Computed values

a-InGaZnO (In:Ga:Zn = 5:1:6), Zn atom (bonded to 4 O; 2.88 Å from the defect) at interstitial H (charge -1; as H on metal; nearest metals In at 1.9 Å, In at 2.1 Å, Zn at 2.7 Å, Zn at 2.9 Å and In at 3.1 Å)
functional: LAK on r2SCAN geometries
remark: such values missed their lab check; a learned potential made the glass; usually not the lowest form at this charge; the sign means little, as η is near 1
quadrupole coupling C_Q of ⁶⁷Zn: 18.6 MHz

Ta₂N [P-31m], S trapped at a vacancy of N, most stable of the nonequivalent N vacancy sites, S neighboring 6 Ta
functional: r2SCAN meta-GGA
remark: rough, from a coarse k-mesh
relaxation volume: 11.0 Å³

a-InGaZnO (In:Ga:Zn = 1:4:1), O atom (neighbours Ga at 1.81 Å (which has 4 O), Zn at 1.93 Å (4 O), Ga at 2.02 Å (4 O); 2.62 Å from the defect) at interstitial H (charge -1; as H on metal; nearest metals Ga at 1.6 Å, Zn at 2.7 Å, Ga at 3.1 Å, Ga at 3.2 Å and Zn at 3.3 Å)
functional: HSE06 on r2SCAN geometries
remark: such values missed their lab check; a learned potential made the glass; usually not the lowest form at this charge
quadrupole coupling C_Q of ¹⁷O: 4.43 MHz
field-gradient asymmetry η: 0.67

(Pb, Ta) co-doped anatase TiO₂ (1 Pb_Ti + 2 Ta_Ti in 16 f.u.), most favorable arrangement found, no external stress
functional: GGA-PBEsol
remark: the same calculation in r2SCAN+rVV10 missed its lab check; the rutile cell can't hold a distortion that may lower it; these methods wrongly put other TiO2 phases below rutile
energy relative to the rutile phase: -63.1 meV per formula unit

gaseous MnCp(CO)(SMe2), name: carbonyl(cyclopentadienyl)(dimethyl sulfide)manganese
functional: B2GP-PLYP-D3(BJ)//ωB97X-D3(BJ)
remark: not checked against measurements; a ground state's spin is unsure; spin-contaminated
anion vertical detachment energy (the anion is in loosely held pieces): 1.00 eV

water-induced Si–Br bond scission in the Si(SiH₃)₃–Br cluster model of post-halogen-etch Si in aqueous media, 1 additional explicit water molecule(s), neat water, associative pathway
functional: DLPNO-CCSD(T)/CBS//B3LYP-D4 plus ωB97M-V/SMD solvation
remark: this method missed its lab check; the change with temperature is unreliable; rough, as its top isn't a saddle
log10 of the Eyring rate per bond in s⁻¹ (80 °C, in pure water): -0.5
log10 of the Eyring rate per bond in s⁻¹ (160 °C, in pure water): 0.7

amorphous Ga-Zn oxide (Ga:Zn = 1:1), O atom (bonded to 3 Ga; 3.62 Å from the defect) at an O vacancy (charge +2; the missing O was bonded to 3 Ga; nearest metals Ga at 1.8 Å, Ga at 1.8 Å, Ga at 2.3 Å, Zn at 3.3 Å and Zn at 3.4 Å)
functional: LAK on r2SCAN geometries
remark: such values missed their lab check; a learned potential made the glass; includes a lasting rearrangement of the glass
quadrupole coupling C_Q of ¹⁷O: 5.47 MHz

amorphous In-Zn oxide (In:Zn = 1:2), O atom (bonded to 3 In; 3.68 Å from the defect) at interstitial H (charge +1; as a hydroxyl; nearest metals Zn at 2.5 Å, Zn at 2.5 Å, Zn at 2.7 Å, Zn at 2.7 Å and In at 2.8 Å)
functional: HSE06 on r2SCAN geometries
remark: such values missed their lab check; a learned potential made the glass; the sign means little, as η is near 1
quadrupole coupling C_Q of ¹⁷O: -5.79 MHz

an O dangling bond (backed by one Si) with added H near the interface of amorphous SiO2 on monolayer MoS2, 3.4 Å into the amorphous SiO2 from interface 2
functional: HISS
remark: one site in one model; a lower structure may be missing; the same calculation in HSE06 missed its lab check
binding energy (positive if bound) relative to a free H atom (charge 0 before and after): 5.50 eV
binding energy (positive if bound) relative to a free H atom (Fermi level at the VBM of monolayer MoS2): 5.50 eV
binding energy (positive if bound) relative to a free H atom (Fermi level at mid-gap of monolayer MoS2): 5.47 eV
binding energy (positive if bound) relative to a free H atom (Fermi level at the CBM of monolayer MoS2): 4.40 eV

Sn-substituted AlN (P63mc, Al-site dopant fraction 2.78%, dopant concentration 1.3×10²¹ cm⁻³), periodically repeated neutral dopants, lattice constants fixed at the undoped r2SCAN values, no SOC
functional: r2SCAN meta-GGA
remark: not checked against measurements
magnetic moment per dopant: 1 μB
magnetic moment on Sn: 0.18 μB
magnetic moment on Sn's neighbors: 0.47 μB

a-InGaZnO (In:Ga:Zn = 10:1:1), In atom (bonded to 4 O; 3.43 Å from the defect) at an O vacancy (charge +2; the missing O was bonded to 2 In and 2 Zn; nearest metals Zn at 2.2 Å, In at 2.3 Å, In at 2.5 Å, Zn at 2.5 Å and In at 3.4 Å)
functional: HSE06 on r2SCAN geometries
remark: such values missed their lab check, which had only other elements; a learned potential made the glass
quadrupole coupling C_Q of ¹¹⁵In: -301 MHz

chlorinated α-Al₂O₃ (0001), terminal Cl at 5.1 nm⁻², bridging OH at 5.1 nm⁻², N atom (in C4H13N2Si; bonded to 2 C and Si) of the adsorbed product of the step O-H* + SiH(NMe2)3 → O-SiH(NMe2)2* + HNMe2, θ = 0.73 nm⁻²
functional: PBEsol ΔSCF on r2SCAN+rVV10 geometries
remark: not checked against measurements; the product may have lower forms
core-level N 1s binding-energy shift (relative to N bonded to 2 C and Si in gaseous SiH(NMe2)3): 1.48 eV

an extra Ru atom in amorphous MgAl2O4, charge 0, mean over cells
functional: r2SCAN meta-GGA
remark: a learned potential made the glass; an electronic state is unsure
Bader charge of Ru (at the transition state of migration): -0.15 e
net spin moment (at the transition state of migration): 1 μB
distance from Ru to its nearest atom (at the transition state of migration): 2.02 Å
strain energy of the glass (at the transition state of migration): 1.75 eV

the reaction Al(CH3CH(CH2)CH3)(acac)* → Al(acac)* + CH3CH(CH2)CH3* on Al/Cu-terminated η2-CuAl(001) (axes b < c < a), acac: acetylacetonate
functional: r2SCAN+rVV10//rev-vdW-DF2
remark: this method puts whole depositions too far uphill
reaction energy (each species adsorbed separately): 0.72 eV

uncovered (111) face of platinum, C atom (in C11H10Co2O5; bonded to O and Co, and to Pt of the surface; one of 3 alike) of the adsorbed product of the step CCTBA → CO* + C11H10Co2O5* (CCTBA dissociates at its Co-C bond), θ = 0.94 nm⁻²
functional: RPBE ΔSCF on r2SCAN+rVV10 geometries
remark: not checked against measurements; the program warned about the relaxation's electronic state; the product may have lower forms
core-level C 1s binding-energy shift (relative to C bonded to O and Co in gaseous CCTBA, a mean over 6 such atoms, after adding the adsorbate-free surface's work function): -1.71 eV

P on C's site with added H near the interface of SiO2 on 4H-SiC(11-20), 2.1 Å into the 4H-SiC from interface 1
functional: HSE06 hybrid DFT
remark: one site in one model; includes a wider rearrangement of the stack; not checked against measurements
binding energy (positive if bound) relative to interstitial H 6.8 Å into the 4H-SiC (Fermi level at the VBM of 4H-SiC): 1.49 eV

alpha-quartz SiO₂, nearest-neighbor S_O–Hf_Si pair, charge +1, spin 1/2, about C1 symmetry, nucleus: O with 2 Si at 1.60 to 1.62 Å, 3.05 Å from the atom with the most spin, the lower in isotropic coupling's size of 2 such
functional: HSE06 hybrid DFT
isotropic ¹⁷O hyperfine coupling a: -2.21 MHz
axial ¹⁷O hyperfine coupling b (A∥ = a + 2b): -4.09 MHz
quadrupole coupling eQVzz/h of ¹⁷O: -5.32 MHz
field-gradient asymmetry η: 0.30
net spin on the atom (in its Voronoi cell): 0.023 electrons
net p spin on the atom (in its PAW sphere): 0.019 electrons

In-doped Si₃Ge (P-4m2, 3.12% of Ge sites substituted, 3.8×10²⁰ cm⁻³), ordered alloy, periodically repeated neutral dopants, lattice constants fixed at the undoped r2SCAN values, no SOC
functional: r2SCAN meta-GGA
remark: not checked against measurements
shift of the valence band edge on doping (aligned at the host's cores): 0.125 eV
spectral weight kept by the valence band edge: 84 %
share of the valence band edge on In: 6.2 %
shift of the conduction band edge on doping (aligned at the host's cores): 0.025 eV
spectral weight kept by the conduction band edge: 98 %
share of the conduction band edge on In: 1.1 %

a-InGaZnO (In:Ga:Zn = 1:1:4), O atom (bonded to 2 Ga and 1 Zn; 3.82 Å from the defect) at an O vacancy with one H 4.2 Å away (charge -1; as H on metal; the missing O was bonded to 1 In and 3 Zn; the metals nearest to the vacant site are Ga at 1.5 Å, In at 1.8 Å, Zn at 2.5 Å, Zn at 2.6 Å and Zn at 3.3 Å)
functional: r2SCAN meta-GGA
remark: not checked against measurements; a learned potential made the glass; metals trap two of the electrons, and in HSE06 such forms are almost never as stable as charge +1; without the cell's charged background, about 0.2 eV higher per unit of positive charge; with the core hole its sign may differ
initial-state O 1s binding-energy shift (relative to its element's mean in the defect-free film): 0.15 eV
initial-state O 1s binding-energy shift (relative to the same atom without the defect): -0.08 eV

a-InGaZnO (In:Ga:Zn = 2:1:2), O atom (neighbours Ga at 1.84 Å (which has 4 O), Zn at 1.97 Å (3 O), In at 2.08 Å (4 O); 2.7 Å from the defect) at an O vacancy holding one H (charge +1; as H on metal; the missing O was bonded to 2 In and 1 Zn; nearest metals In at 2.0 Å, Zn at 2.1 Å, In at 2.1 Å, Zn at 2.9 Å and Ga at 3.6 Å)
functional: r2SCAN meta-GGA
remark: not checked against measurements; a learned potential made the glass; without the cell's charged background, about 0.2 eV higher per unit of positive charge; with the core hole its sign may differ
initial-state O 1s binding-energy shift (relative to its element's mean in the defect-free film): 0.17 eV
initial-state O 1s binding-energy shift (relative to the same atom without the defect): 0.56 eV

4H-SiC, nearest-neighbor Fᵢ–O_C pair, 4H polytype, charge 0, Cs symmetry, atom: the defect's O, with 2 Si as neighbours
functional: r2SCAN meta-GGA
remark: may depend on the cell's size and k-points
on-site force constant (stiffest axis, with all other atoms held): 52.0 eV/Å²
on-site force constant (middle axis, with all other atoms held): 18.4 eV/Å²
on-site force constant (softest axis, with all other atoms held): 5.76 eV/Å²

aqueous cleavage of the Si-Ge bond of SiH-Ge at a corner of a ten-atom cage cut from silicon and capped with H, as on a (111) face, with Si elsewhere (a cluster model of SiGe) by HF, extra explicit waters: 3, etchant: 1 M, mechanism: associative
functional: ωB97M-V/SMD//B3LYP-D4
remark: this method missed its lab check
Gibbs energy of the reactant complex relative to the separated reactants (25 °C): 27.9 kJ/mol
Gibbs energy of the first transition state relative to the separated reactants (Si-F forms and H transfer, 25 °C): 84.1 kJ/mol
Gibbs energy of the first intermediate relative to the separated reactants (adduct, 25 °C): 80.5 kJ/mol
Gibbs energy of the second intermediate relative to the separated reactants (with the bond broken and a new group on the center, 25 °C): 84.9 kJ/mol
Gibbs energy of the third transition state relative to the separated reactants (H transfer, 25 °C): 88.7 kJ/mol
Gibbs energy of the product complex relative to the separated reactants (25 °C): -8.3 kJ/mol

gas-phase dissociative electron attachment e⁻ + BMe2(tBu) → BMe2⁻ + tBu
functional: r2SCAN-D4//ωB97X-D3(BJ)
remark: not checked against measurements
thermochemical threshold energy at 0 K: 3.68 eV

the reaction Ru(dmbd)(CO)3* → Ru(dmbd)(CO)2* + CO* on Ru(10-15) precovered with 5.9 NH per nm², 1.69 nm² cell, dmbd: 2,3-dimethylbutadiene
functional: harmonic transition-state theory on RPBE//rev-vdW-DF2
remark: the layer rearranges into a higher form than its reference, and a lower one may exist; an adsorbed state may be short-lived; the barrier may be far too high, as the path may not begin at the reactant's lowest pose; the search may have missed a lower arrangement of the layer; the barrier may be far too high, as the top wasn't joined to the reactant; no saddle, as the path falls straight to the products; may be too fast, as any rise to the separated fragments isn't counted
log10 of the forward rate constant in s⁻¹ (200 °C): 12.2
log10 of the forward rate constant in s⁻¹ (300 °C): 12.4
log10 of the forward rate constant in s⁻¹ (400 °C): 12.6

elementary step WOF₄* → WOF₃* + F* on the Si termination of tetragonal WSi₂(112) at 5.6 nm⁻² I precoverage, slab area 1.24 × 10⁻¹⁴ cm² per cell
functional: r2SCAN+rVV10//rev-vdW-DF2
remark: the same calculation in rev-vdW-DF2 missed its lab check on clean surfaces' barriers; the layer has a lower arrangement that the search missed; the surface itself rearranges; the layer rearranges into a higher form than its reference, and a lower one may exist; may include a further rebuilding of the surface; it binds differently on the clean surface; the clean surface's value is doubtful
energy of the transition state less that on the clean surface, both relative to the gas: 1.36 eV

Al(CH3)2Cl adsorbed on Al-terminated Al3Ta(110) precovered with 17.9 Ta per nm², 1.4 nm² cell
functional: optB88-vdW//rev-vdW-DF2
remark: the same calculation in rev-vdW-DF2 missed its lab check on clean surfaces; a bond is so stretched that an adsorbate may be little more than its pieces; an adsorbed state may be short-lived; it may split as it lands
adsorption energy (negative if bound): -3.40 eV
change in adsorption energy from the clean surface (positive if weaker): -1.92 eV

a-In₂O₃, In atom (bonded to 6 O at 2.14 to 2.24 Å), defect-free, melt-quenched sample 7
functional: LAK on r2SCAN geometries
remark: such values missed their lab check, which had only other elements; a learned potential made the glass
quadrupole coupling C_Q of ¹¹⁵In: 117 MHz

N vacancy near the interface of SiO2 on Si3N4 (model 2), distance to interface 2 = 6.3 Å, in a-Si₃N₄, Si coordination number 3
functional: HISS
remark: one site in one model; its rebonding leaves an atom further out short of a bond; the same calculation in HSE06 missed its lab check
transition level above valence band of amorphous Si3N4 (+3/+2): 1.13 eV

hydroxylated anatase TiO₂ (001) facet with 4.7 singly coordinated OH groups per nm², surface Ti atom (bonded to 5 O, and to O of the adsorbate; 1.6 Å below the adsorbate-free surface's top heavy atom) beside the adsorbed product of the step O-Ti(NMe2)3* + O3 → O-Ti(NMe2)2(NMeCH2-OOOH)* (earlier: Ti(NMe2)4 binds at O-H and loses NMe2 as HNMe2), θ = 0.78 nm⁻²
functional: HSE06 ΔSCF on r2SCAN+rVV10 geometries
remark: its lab check passed, but had no case like this; the real surface's full reconstruction is left out; the product may have lower forms; less sure, as electrons probably drifted into a level that the hole pulls down; less sure for a transition metal in a compound
core-level Ti 2p3/2 binding-energy shift (relative to the substrate's own line): -0.08 eV

ordered Hf₀.₅Zr₀.₅O₂ [Pc], nearest-neighbor Y_Hf–F_O pair, polar orthorhombic, layer-by-layer Hf/Zr ordering on (001), defect charge -1, total spin 1/2, O site (nearest neighbors: 1 Hf + 2 Zr, avg. 2.11 Å), defect point group ≈ C1
functional: r2SCAN on HSE06 geometries
remark: this charge is never the stable one
net spin on all the F atoms: 0.01 electrons
net spin on all the Hf atoms: 0.14 electrons
net spin on all the O atoms: 0.30 electrons
net spin on all the Y atoms: 0.00 electrons
net spin on all the Zr atoms: 0.54 electrons

alpha-PdCl₂(110), reaction Pd* + 2 Cl* + 2 CH3OH(g) → Pd vacancy + Pd(OCH3)2(g) + 2 HCl(g) at a top Pd atom (originally bonded to 4 Cl), periodic surface cell, 1.55 nm² in area
functional: r2SCAN+rVV10
remark: this method missed its lab check on which materials etch
overall reaction energy per atom removed: 6.49 eV

amorphous In-Zn oxide (In:Zn = 2:1), O atom (neighbours In at 2.17 Å (which has 6 O), In at 2.20 Å (3 O), In at 2.23 Å (6 O), In at 2.34 Å (6 O); 3.5 Å from the defect) at an O vacancy (charge 0; the missing O was bonded to 3 In; nearest metals In at 1.7 Å, In at 1.8 Å, In at 2.8 Å, In at 3.3 Å and In at 3.7 Å)
functional: LAK with a full core hole on r2SCAN geometries
remark: such values missed their lab check; a learned potential made the glass
shift of the onset of the O K-edge absorption (relative to the same atom without the defect): -0.43 eV
shift of the centroid of the O K-edge absorption (relative to the same atom without the defect): -0.22 eV